A (110)-oriented surface of NiRuSc2 [P4/mmm] (d_slab = 13.5 Å) was studied in DFT (LDA), where its average DOS within approximately ±0.2 eV of the Fermi level equals 0.604 states/eV per atom.